Calculated properties

Ir2In3 (P-3m1), (0001) surface, 22.0 Å film by r2SCAN+SOC → WF 4.38 eV
Y5PdIn4 (101) (P4/mmm, #123), 6.9 Å thick by r²SCAN → WF 3.64 eV
BaSrGe3 (001) (Cmcm, #63), 6.3 Å thick by PBEsol → WF 3.23 eV
La4YGa5 (110) (P4/mmm, #123), 7.8 Å thick by PBEsol → WF 3.35 eV
HfMnIr2 (110) (Fm-3m, #225), 6.7 Å thick by PBEsol+SOC → WF 4.64 eV
LaRhAl2 (Cmcm), (110) surface, 11.8 Å film by HSE06 → WF 4.31 eV
MgCu2Zn4 (101) (I4/mmm, #139), 7.7 Å thick by PBEsol → WF 4.49 eV
Sc4PS4 (110) (I4/m, #87), 5.8 Å thick by HSE06 → WF 3.53 eV
Hf5MnRh4 (110) (P4/mmm, #123), 9.0 Å thick by r²SCAN (remark: doubtful) → WF 3.98 eV
ordered W0.4Mo0.6Se2, tantalum-for-molybdenum substitution (TaMo) (site 3 of 3) in a sheet, 11.1% Ta substitution by r2SCAN+D3(BJ)-ATM → WF 5.52 eV
Sc2ZnAl (P4/mmm), (110) surface, 9.3 Å film by WC → WF 3.77 eV
AgCu2Al2 (P4/mbm), (101) surface, 10.3 Å film by LDA → WF 4.77 eV
ZnInF6 (11-20) (R-3, #148), 7.9 Å thick by mTASK → WF 10.22 eV
MgZr3N4 (I4/mmm), (100) surface, 9.0 Å film by PBEsol → WF 2.41 eV
MgLa2Y (100) (I-4m2, #119), 9.9 Å thick by r2SCAN+rVV10 → WF 2.98 eV
UReB4 (010) (Cmmm, #65), 9.3 Å thick by N12 → WF 2.86 eV
TiIrAu (100) (C2/m, #12), 17.4 Å thick by PBEsol → WF 4.87 eV
ordered Mg0.5Zn0.5Hf2 (110) (P4/mmm, #123), 8.9 Å thick by HSE06 → WF 3.84 eV
SrMgAg (001) (Pnma, #62), 8.8 Å thick by HSE06 → WF 2.58 eV
IrCo8 (001) (I4/mmm, #139), 7.0 Å thick by r²SCAN → WF 4.40 eV
Hf3IrAl3Si2 (10-10) (P-62m, #189), 11.3 Å thick by HSE06 → WF 3.62 eV
FeCo2 (001) (C2/m, #12), 15.8 Å thick by HISS → WF 3.61 eV
In4S5Br, sheet, mid pair by TM (remark: doubtful) → WF 4.31 eV
Mg2Pd (100) (I4/mcm, #140), 9.5 Å thick by LDA → WF 3.54 eV
BaMg2Sn2 (P4/nmm), (100) surface, 9.7 Å film by HSE06 → WF 3.53 eV
HfNiP (010) (Pnma, #62), 3.7 Å thick by PBEsol → WF 4.33 eV
YbZnPb, (10-10) film, ~8 Å thick by HSE12 → WF 4.20 eV
Zr3S2Se4, Sb substituting for Se (site 1 of 2) in a sheet, 1 in 12 by r²SCAN (remark: doubtful) → WF 5.79 eV
Ba2PtGa (11-20) (R3m, #160), 6.7 Å thick by HISS → WF 2.50 eV
Pd4AgSn, (100) film, approximately 8 Å thick, indexed in the ordered unit cell, with Au on the outermost Pd sites by PBEsol → WF 5.10 eV
NbMoS2Se2 (C2/m), sheet, 1 layer by r2SCAN+D3(BJ) (remark: doubtful) → WF 5.82 eV
V2Pd5 (C2/c), (110) surface, 8.7 Å film by HSE06 (remark: doubtful) → WF 4.43 eV